Relaxed structures from a DFT study of an O vacancy holding one H in amorphous In-Mg oxide (In:Mg = 5:1)

They can include metastable forms and reference structures, such as a clean host or a free molecule. Learned potentials proposed many of the starting structures, and made any amorphous part.

A periodic cell (HIn50Mg10O84, charge +1), relaxed in HSE06:
145
Lattice="12.3507 0 0 0 12.3507 0 0 0 12.3507" pbc="T T T"
O 5.495 9.292 0.008
O 0.844 11.78 0.164
In 2.238 6.385 0.345
In 11.175 0.061 0.422
O 9.126 0.341 0.523
In 11.749 4.211 0.528
O 3.276 4.381 0.503
O 1.908 8.663 0.606
O 8.745 7.002 0.716
In 6.887 7.89 0.659
O 3.698 11.126 0.799
O 5.419 6.449 0.902
O 5.506 2.164 0.988
In 8.559 2.339 1.053
In 5.555 4.259 1.098
O 7.825 4.364 1.126
O 10.576 2.718 1.346
O 10.734 10.328 1.378
In 8.388 10.951 1.38
O 6.421 11.932 1.353
In 10.571 8.042 1.493
In 2.03 12.231 1.84
O 10.898 5.872 1.859
O 7.212 9.326 2.159
In 5.203 10.347 2.157
O 12.048 0.553 2.378
O 0.534 3.969 2.428
O 2.248 6.311 2.386
In 8.929 5.577 2.491
O 2.733 1.657 2.621
In 2.662 3.895 2.584
O 0.091 8.088 2.601
Mg 0.322 6.018 2.797
In 2.204 8.524 2.755
In 5.915 1.233 2.855
O 7.856 1.881 2.896
O 4.663 4.718 2.905
Mg 5.215 6.616 2.978
O 4.426 8.556 3.054
O 1.943 10.609 3.125
In 11.545 2.514 3.232
O 7.354 6.585 3.443
O 8.898 11.053 3.432
O 9.828 8.011 3.518
In 10.81 11.71 3.535
O 4.867 11.94 3.647
O 9.765 4.07 3.865
In 8.194 9.174 4.065
O 5.162 2.416 4.394
In 11.654 8.325 4.491
O 10.482 1.269 4.631
In 3.262 1.545 4.702
O 2.727 3.64 4.689
O 0.13 6.243 4.745
In 8.509 2.397 4.753
Mg 4.639 4.358 4.825
O 2.212 8.433 4.93
O 11.738 10.444 4.887
O 6.479 9.816 5.109
In 10.95 5.032 5.246
O 5.17 6.506 5.161
In 4.56 8.606 5.219
In 1.794 10.586 5.202
O 1.733 0.355 5.447
O 12.124 3.34 5.466
In 7.363 6.305 5.482
O 7.376 4.103 5.588
In 5.541 11.801 5.628
O 7.151 0.945 5.658
O 3.819 10.453 6.022
Mg 1.508 3.958 6.115
O 8.551 8.149 6.13
Mg 5.872 2.435 6.304
Mg 1.419 7.153 6.257
O 11.938 8.119 6.541
O 4.373 1.04 6.617
In 11.135 2.016 6.684
O 4.89 4.147 6.779
O 9.811 5.631 6.793
O 9.131 2.426 6.864
In 11.096 10.813 6.865
O 9.027 11.063 6.866
In 7.31 9.636 7.121
O 2.055 5.492 7.172
O 5.344 8.389 7.246
O 0.953 10.646 7.228
Mg 5.147 6.246 7.264
In 1.706 0.36 7.518
In 8.099 0.502 7.522
In 8.28 4.305 7.481
In 10.211 7.589 7.509
O 1.802 2.55 7.629
O 7.12 6.131 7.592
O 11.698 0.342 7.709
O 6.257 11.43 7.685
O 2.391 8.224 7.923
In 3.853 9.749 8.027
O 6.607 1.957 8.24
In 3.566 3.813 8.249
O 11.175 3.123 8.622
O 10.893 9.516 8.552
In 4.975 0.57 8.675
In 0.662 9.136 8.713
O 3.203 11.809 8.758
O 4.373 5.803 9.001
In 2.3 6.426 9.115
Mg 7.671 7.24 9.113
O 7.753 9.218 9.152
O 0.319 7.116 9.313
O 9.128 0.665 9.382
In 0.671 2.958 9.41
O 8.163 4.184 9.533
O 9.628 7.223 9.501
Mg 11.001 0.104 9.586
O 4.388 2.491 9.756
O 2.216 4.325 9.827
O 4.527 9.613 9.938
In 9.699 2.784 10.093
In 6.465 2.92 10.087
In 9.71 9.466 10.349
O 1.561 10.011 10.486
In 1.715 12.256 10.513
In 6.4 10.109 10.551
O 6.098 12.293 10.591
In 11.29 6.492 10.689
In 5.056 6.251 10.929
O 6.999 6.995 10.899
O 11.084 11.025 10.911
Mg 8.148 0.207 11.076
O 11.134 1.463 11.079
O 3.214 7.168 11.063
O 10.218 4.693 11.286
H 11.968 2.017 11.359
O 8.01 2.226 11.356
In 2.848 2.994 11.428
O 6.03 4.47 11.376
O 0.668 2.922 11.561
In 8.198 5.335 11.591
O 8.227 10.435 11.56
O 3.077 0.991 11.745
O 11.034 8.323 11.746
In 3.412 9.373 11.674
O 0.391 5.83 12.047
In 0.177 9.79 12.149
In 4.962 0.363 12.342

A periodic cell (HIn50Mg10O84, charge +1), relaxed in r2SCAN:
145
Lattice="12.3507 0 0 0 12.3507 0 0 0 12.3507" pbc="T T T"
O 5.515 9.294 0.043
O 0.777 11.921 0.184
O 9.426 0.375 0.436
In 11.544 0.997 0.363
In 2.222 6.432 0.392
O 3.34 4.45 0.494
In 11.781 4.272 0.603
O 8.776 6.92 0.718
In 6.94 7.882 0.68
O 1.86 8.683 0.656
O 3.724 11.137 0.809
O 5.429 6.465 0.896
O 5.496 2.176 0.954
In 8.551 2.265 1.021
In 5.61 4.27 1.092
O 7.861 4.307 1.097
In 8.586 10.985 1.308
O 6.549 11.967 1.271
O 10.62 2.699 1.367
In 10.592 7.964 1.506
O 10.779 10.166 1.468
In 2.096 12.272 1.836
O 10.939 5.826 1.944
O 7.336 9.358 2.126
In 5.324 10.345 2.108
O 12.227 0.692 2.444
O 2.323 6.3 2.437
O 0.588 3.988 2.502
In 8.917 5.531 2.497
In 2.738 3.897 2.557
O 2.825 1.683 2.653
O 0.128 7.987 2.669
In 5.876 1.253 2.838
In 2.232 8.545 2.758
O 7.839 1.877 2.875
O 4.732 4.698 2.906
Mg 0.402 5.988 2.886
Mg 5.197 6.618 2.966
O 4.451 8.573 3.029
O 1.875 10.631 3.096
In 11.614 2.56 3.372
O 7.313 6.528 3.394
O 8.975 11.131 3.4
In 10.932 11.708 3.374
O 9.805 7.942 3.549
O 4.891 11.899 3.574
O 9.79 4.029 3.87
In 8.249 9.269 4.072
O 5.136 2.399 4.411
In 11.636 8.354 4.476
O 10.496 1.253 4.659
In 8.515 2.349 4.742
O 2.774 3.716 4.695
In 3.201 1.614 4.779
Mg 4.737 4.373 4.829
O 11.754 10.458 4.838
O 0.331 6.017 4.857
O 2.214 8.442 4.947
O 6.457 9.835 5.071
O 5.16 6.514 5.152
In 4.553 8.623 5.193
In 1.769 10.595 5.168
In 10.921 5.05 5.269
O 1.656 0.378 5.474
O 12.17 3.351 5.499
O 7.289 4.069 5.532
In 7.384 6.324 5.454
O 7.116 0.94 5.634
In 5.5 11.805 5.585
Mg 1.406 4.513 5.707
O 3.777 10.474 6.021
O 8.501 8.173 6.089
Mg 5.836 2.433 6.309
Mg 1.429 7.289 6.388
O 11.877 7.98 6.455
O 4.338 1.042 6.611
In 11.134 2.057 6.725
O 9.621 5.656 6.671
O 4.873 4.161 6.808
In 11.007 10.804 6.789
O 8.95 11.038 6.767
O 9.103 2.429 6.878
In 7.25 9.623 7.108
O 2.104 5.526 7.214
O 5.297 8.393 7.241
O 0.851 10.537 7.205
Mg 5.104 6.271 7.259
In 1.553 0.168 7.532
In 8.05 0.475 7.486
In 8.139 4.27 7.453
In 10.141 7.561 7.477
O 7.064 6.14 7.582
O 11.654 0.314 7.698
O 6.206 11.424 7.661
O 2.3 8.271 8.018
In 3.819 9.743 8.049
O 1.881 2.253 8.133
O 6.582 1.981 8.216
In 3.45 3.979 8.231
O 10.784 9.426 8.404
O 11.198 3.275 8.548
In 4.946 0.558 8.654
H 2.53 1.921 8.785
O 3.157 11.781 8.761
In 0.553 9.21 8.874
O 4.313 5.852 9.037
Mg 7.615 7.218 9.115
O 7.715 9.197 9.136
In 2.218 6.465 9.229
O 9.062 0.597 9.32
O 0.227 7.137 9.284
Mg 10.921 0.024 9.547
O 8.118 4.191 9.522
O 9.568 7.168 9.491
O 4.298 2.519 9.7
In 0.398 2.894 9.842
O 2.056 4.309 9.891
In 9.637 2.757 9.961
O 4.515 9.594 9.966
In 6.403 2.897 10.087
In 9.68 9.393 10.287
O 6.097 12.299 10.536
O 1.557 10.019 10.599
In 6.396 10.106 10.565
O 11.192 10.832 10.641
In 1.718 12.209 10.564
O 11.204 1.563 10.711
In 11.244 6.473 10.692
O 6.996 7.011 10.922
In 5.035 6.281 10.979
Mg 8.194 0.181 11.066
O 3.184 7.21 11.094
O 7.986 2.182 11.325
O 10.246 4.647 11.292
O 6.026 4.475 11.357
In 2.882 3.014 11.47
O 8.264 10.463 11.526
In 8.211 5.309 11.557
O 3.108 0.984 11.743
In 3.382 9.39 11.723
O 10.99 8.294 11.752
O 0.756 2.821 11.976
O 0.406 5.843 12.019
In 12.347 9.95 12.242
In 5.007 0.355 12.318

A periodic cell (HIn50Mg10O84, charge +1), relaxed in HSE06:
145
Lattice="12.3507 0 0 0 12.3507 0 0 0 12.3507" pbc="T T T"
O 5.517 9.281 0.021
O 0.756 11.931 0.216
In 11.52 1 0.41
In 2.201 6.438 0.377
O 9.413 0.378 0.464
O 3.327 4.426 0.501
In 11.781 4.282 0.587
O 1.881 8.68 0.649
O 8.757 6.917 0.713
In 6.926 7.872 0.665
O 3.739 11.136 0.81
O 5.443 6.446 0.896
O 5.523 2.163 1
In 8.544 2.268 1.031
In 5.596 4.256 1.102
O 7.855 4.308 1.113
In 8.624 10.948 1.279
O 6.56 11.953 1.265
O 10.605 2.732 1.365
O 10.721 10.086 1.359
In 10.594 7.945 1.46
In 2.105 12.241 1.839
O 10.936 5.839 1.927
O 7.327 9.351 2.1
In 5.335 10.344 2.094
O 2.309 6.316 2.41
O 12.138 0.715 2.486
O 0.579 4.001 2.494
In 8.92 5.545 2.493
In 2.721 3.878 2.552
O 2.782 1.656 2.665
O 0.123 8.002 2.679
In 2.233 8.541 2.754
In 5.93 1.231 2.86
O 7.877 1.881 2.9
O 4.706 4.7 2.904
Mg 0.401 6.006 2.894
Mg 5.195 6.614 2.962
O 4.461 8.576 3.032
O 1.899 10.622 3.112
In 11.585 2.619 3.373
O 7.324 6.526 3.408
O 8.985 11.088 3.373
O 9.792 7.958 3.514
In 10.837 11.861 3.535
O 4.948 11.886 3.58
O 9.806 4.078 3.891
In 8.222 9.238 4.036
O 5.147 2.393 4.4
In 11.585 8.454 4.427
O 10.467 1.325 4.693
O 2.765 3.684 4.681
In 3.217 1.599 4.77
In 8.499 2.407 4.77
Mg 4.712 4.357 4.822
O 0.377 5.981 4.858
O 2.237 8.451 4.944
O 11.719 10.52 4.864
O 6.478 9.824 5.079
O 5.16 6.515 5.152
In 4.561 8.623 5.191
In 1.798 10.588 5.178
In 10.955 5.085 5.284
O 1.699 0.35 5.481
O 12.156 3.356 5.522
In 7.353 6.327 5.458
O 7.137 0.952 5.642
O 7.31 4.093 5.554
In 5.52 11.8 5.593
Mg 1.42 4.489 5.715
O 3.8 10.462 6.025
O 8.496 8.16 6.086
Mg 5.833 2.426 6.314
Mg 1.408 7.28 6.349
O 11.844 7.962 6.371
O 4.364 1.023 6.591
O 9.677 5.639 6.712
In 11.126 2.095 6.772
O 4.858 4.151 6.798
In 11.021 10.811 6.836
O 8.97 11.052 6.812
O 9.102 2.454 6.899
In 7.266 9.625 7.106
O 2.117 5.526 7.208
O 5.297 8.391 7.234
O 0.852 10.538 7.212
Mg 5.099 6.263 7.26
In 1.559 0.164 7.53
In 8.049 0.488 7.497
In 8.172 4.3 7.465
In 10.141 7.568 7.45
O 7.064 6.138 7.579
O 11.662 0.333 7.699
O 6.224 11.423 7.654
O 2.3 8.272 8.014
In 3.825 9.731 8.046
O 1.922 2.249 8.063
O 6.566 1.958 8.227
In 3.457 3.968 8.237
O 10.819 9.396 8.393
In 4.942 0.548 8.647
O 11.22 3.241 8.605
H 2.541 1.917 8.736
O 3.157 11.783 8.743
In 0.577 9.206 8.885
O 4.311 5.838 9.036
Mg 7.618 7.217 9.112
O 7.703 9.193 9.135
In 2.222 6.447 9.204
O 9.061 0.629 9.324
O 0.248 7.133 9.273
O 8.113 4.173 9.524
O 9.572 7.175 9.454
Mg 10.918 0.058 9.562
O 4.308 2.514 9.698
In 0.426 2.783 9.857
O 2.053 4.266 9.874
In 9.64 2.771 9.995
O 4.506 9.622 9.967
In 6.407 2.886 10.085
In 9.681 9.385 10.263
O 6.086 12.297 10.546
O 1.543 10.052 10.608
In 6.392 10.118 10.562
O 11.172 10.835 10.602
In 1.715 12.251 10.584
In 11.245 6.463 10.652
O 11.164 1.563 10.773
O 6.989 6.974 10.91
In 5.032 6.25 10.976
Mg 8.201 0.188 11.072
O 3.19 7.183 11.087
O 7.978 2.185 11.341
O 10.225 4.673 11.289
O 6.013 4.45 11.367
In 2.872 3.013 11.464
O 8.268 10.468 11.495
In 8.196 5.299 11.575
O 10.997 8.274 11.691
In 3.379 9.387 11.715
O 3.129 0.993 11.761
O 0.751 2.828 11.984
O 0.396 5.844 12.001
In 12.305 9.972 12.205
In 5.021 0.363 12.335

A periodic cell (HIn50Mg10O84, charge +1), relaxed in r2SCAN:
145
Lattice="12.3507 0 0 0 12.3507 0 0 0 12.3507" pbc="T T T"
In 5.18 0.185 0.057
O 0.731 11.95 0.214
In 7.046 8.018 0.333
In 11.62 1.159 0.419
In 2.362 6.285 0.42
O 3.383 4.308 0.522
O 4.409 10.555 0.482
In 11.801 4.284 0.599
O 8.806 6.936 0.602
O 9.477 0.337 0.744
O 5.423 6.678 0.725
O 2.283 8.356 0.794
O 5.67 2.119 0.921
In 8.504 2.278 1.094
In 5.611 4.239 1.069
O 7.858 4.356 1.117
In 8.465 10.913 1.332
O 10.571 2.761 1.405
In 10.669 7.949 1.401
O 10.623 10.12 1.421
O 6.55 11.944 1.552
O 10.955 5.839 1.84
In 1.906 0.074 1.981
O 7.109 9.267 2.01
In 5.259 10.356 2.43
O 12.187 0.707 2.506
O 0.535 3.99 2.516
In 8.924 5.655 2.472
O 2.293 6.139 2.505
O 0.161 8.046 2.583
O 2.842 1.759 2.683
In 2.692 3.959 2.656
Mg 5.273 6.674 2.839
In 2.269 8.465 2.813
In 5.846 1.296 2.893
O 7.795 1.933 2.948
O 4.787 4.744 2.882
Mg 0.356 6.003 2.886
O 2.146 10.655 3.024
O 4.463 8.514 3.142
In 11.543 2.641 3.388
O 7.274 6.636 3.375
O 9.778 7.803 3.37
O 8.873 10.909 3.412
In 10.72 11.793 3.417
O 4.75 12.013 3.683
O 9.717 4.168 3.907
In 8.099 8.977 3.903
In 11.529 8.358 4.37
O 5.141 2.444 4.468
O 10.378 1.31 4.568
O 11.752 10.475 4.671
In 3.23 1.612 4.814
In 8.467 2.439 4.776
O 2.712 3.702 4.768
O 0.062 6.322 4.802
Mg 4.644 4.389 4.855
O 2.246 8.44 4.959
O 6.367 9.862 4.976
In 1.836 10.62 5.121
O 5.094 6.421 5.217
In 10.881 5.117 5.326
In 4.517 8.537 5.282
O 1.718 0.369 5.449
In 7.256 6.27 5.437
O 12.093 3.401 5.456
O 7.276 4.087 5.601
O 7.096 0.888 5.694
In 5.478 11.763 5.657
O 8.357 8.053 5.838
O 3.819 10.426 6.111
Mg 1.48 3.951 6.231
Mg 1.319 7.257 6.275
Mg 5.838 2.426 6.367
O 11.805 8.315 6.415
O 4.365 0.987 6.672
In 11.121 2.052 6.677
In 11.081 10.592 6.705
O 9.002 10.964 6.767
O 9.101 2.476 6.856
O 4.751 4.045 6.85
In 7.367 9.569 6.927
O 9.855 5.637 6.986
O 0.952 10.549 7.039
O 1.919 5.586 7.182
Mg 5.061 6.099 7.282
O 5.36 8.317 7.267
O 11.531 0.234 7.391
In 8.114 0.453 7.479
In 8.215 4.309 7.508
In 1.511 0.232 7.566
O 7.035 6.059 7.583
O 1.724 2.436 7.704
In 10.716 7.367 7.853
O 6.227 11.262 7.882
In 3.951 9.668 8.136
O 2.323 8.316 8.176
O 6.577 1.937 8.261
In 3.489 3.662 8.41
O 11.288 3.192 8.548
O 10.975 9.5 8.629
In 4.914 0.577 8.688
In 0.743 9.517 8.905
O 3.248 11.66 8.93
O 4.261 5.667 8.995
Mg 7.659 7.212 8.995
O 7.843 9.175 8.973
In 2.158 6.346 9.146
O 0.099 7.038 9.129
O 9.174 0.662 9.209
Mg 11.055 12.263 9.348
O 0.584 11.803 9.374
O 8.145 4.122 9.57
O 9.571 7.13 9.609
In 0.55 2.752 9.721
O 4.371 2.375 9.94
In 9.766 2.824 9.949
O 2.092 4.208 9.959
H 1.896 1.514 10.128
O 4.77 9.34 10.093
In 6.532 10.408 10.058
In 6.534 2.676 10.23
In 9.572 9.26 10.293
O 6.066 0.049 10.529
O 11.108 1.414 10.758
In 5.052 6.158 10.849
In 11.333 6.457 10.769
O 6.99 6.942 10.778
In 2.05 11.988 10.787
O 1.5 9.857 10.899
O 10.435 11.075 10.878
O 3.158 7.038 10.978
Mg 9.153 0.284 11.139
O 10.3 4.639 11.284
O 8.214 2.094 11.376
O 6.086 4.395 11.363
In 8.236 5.284 11.528
In 2.851 2.791 11.584
O 11.078 8.356 11.668
In 3.385 9.131 11.651
O 7.872 9.849 11.693
O 0.698 2.753 12.041
O 0.5 5.821 12.021
In 11.978 10.234 12.13
O 3.155 0.746 12.232

A periodic cell (HIn50Mg10O84, charge +1), relaxed in HSE06:
145
Lattice="12.3507 0 0 0 12.3507 0 0 0 12.3507" pbc="T T T"
In 5.172 0.188 0.052
O 0.716 11.968 0.25
In 7.068 8.005 0.326
In 11.603 1.17 0.428
In 2.362 6.273 0.416
O 3.366 4.286 0.53
O 4.382 10.572 0.484
In 11.79 4.282 0.601
O 8.806 6.916 0.594
O 9.458 0.335 0.723
O 5.453 6.68 0.711
O 2.36 8.325 0.82
O 5.661 2.102 0.962
In 8.497 2.267 1.087
In 5.599 4.212 1.072
O 7.85 4.339 1.116
In 8.472 10.906 1.31
O 10.56 2.763 1.402
In 10.664 7.946 1.389
O 10.576 10.087 1.365
O 6.552 11.928 1.524
O 10.938 5.842 1.835
O 7.109 9.26 2.002
In 1.802 0.053 2.076
In 5.262 10.346 2.398
O 12.111 0.704 2.534
O 0.513 3.981 2.516
In 8.918 5.648 2.458
O 2.267 6.12 2.495
O 0.155 8.06 2.585
O 2.766 1.735 2.703
In 2.671 3.956 2.659
Mg 5.29 6.676 2.812
In 2.266 8.451 2.826
In 5.89 1.259 2.904
O 4.772 4.751 2.868
Mg 0.336 6.01 2.864
O 7.825 1.917 2.953
O 2.101 10.637 3.068
O 4.473 8.518 3.152
In 11.51 2.664 3.393
O 7.28 6.606 3.365
O 9.77 7.83 3.352
O 8.86 10.917 3.387
In 10.659 11.842 3.513
O 4.792 11.987 3.677
O 9.726 4.176 3.908
In 8.094 8.994 3.891
In 11.503 8.376 4.357
O 5.151 2.431 4.451
O 10.363 1.348 4.596
O 11.682 10.479 4.696
In 3.245 1.614 4.811
In 8.452 2.463 4.786
O 2.722 3.691 4.76
Mg 4.651 4.385 4.844
O 0.043 6.322 4.772
O 2.268 8.432 4.965
O 6.381 9.869 5.002
O 5.106 6.419 5.222
In 1.877 10.603 5.16
In 10.888 5.116 5.323
In 4.541 8.532 5.284
In 7.248 6.28 5.424
O 1.768 0.35 5.461
O 12.09 3.403 5.474
O 7.295 4.108 5.604
O 7.109 0.89 5.698
In 5.487 11.755 5.66
O 8.327 8.062 5.804
O 3.837 10.408 6.124
Mg 1.495 3.954 6.227
Mg 1.293 7.227 6.205
Mg 5.836 2.413 6.369
O 11.808 8.294 6.394
O 4.387 0.972 6.665
In 11.107 2.068 6.697
In 11.092 10.589 6.734
O 4.753 4.038 6.844
O 9.017 10.968 6.801
O 9.1 2.501 6.856
In 7.384 9.569 6.929
O 9.89 5.642 6.985
O 0.949 10.567 7.04
O 1.924 5.611 7.155
Mg 5.081 6.094 7.28
O 5.349 8.31 7.267
O 11.55 0.252 7.388
In 8.107 0.455 7.484
In 8.245 4.339 7.501
In 1.515 0.252 7.566
O 7.057 6.07 7.574
O 1.746 2.452 7.694
In 10.792 7.337 7.872
O 6.236 11.255 7.881
In 3.969 9.665 8.146
O 6.569 1.914 8.266
O 2.321 8.361 8.262
In 3.507 3.661 8.409
O 11.29 3.171 8.575
O 11.032 9.472 8.632
In 4.915 0.563 8.692
In 0.774 9.589 8.927
O 3.237 11.67 8.924
O 4.27 5.67 8.987
Mg 7.687 7.207 8.994
O 7.847 9.173 8.97
In 2.178 6.36 9.12
O 0.106 6.924 9.138
O 9.181 0.696 9.192
Mg 11.061 12.305 9.348
O 0.589 11.82 9.382
O 8.147 4.119 9.558
O 9.598 7.145 9.591
In 0.568 2.793 9.71
O 4.382 2.385 9.917
O 2.114 4.217 9.947
In 9.762 2.83 9.964
H 1.873 1.534 10.096
O 4.767 9.359 10.104
In 6.539 10.394 10.064
In 6.535 2.691 10.205
In 9.587 9.25 10.271
O 6.052 0.018 10.528
O 11.061 1.406 10.792
In 5.061 6.154 10.845
In 11.335 6.454 10.787
O 7.002 6.914 10.767
O 10.424 11.072 10.838
In 2.043 12.005 10.803
O 1.495 9.892 10.941
O 3.171 7.023 10.982
Mg 9.168 0.306 11.122
O 10.286 4.649 11.287
O 8.19 2.103 11.372
O 6.071 4.383 11.369
In 8.223 5.267 11.537
In 2.843 2.8 11.567
O 11.09 8.357 11.655
In 3.381 9.133 11.652
O 7.874 9.817 11.681
O 0.676 2.767 12.01
O 0.486 5.827 12.059
In 11.939 10.265 12.121
O 3.177 0.778 12.153
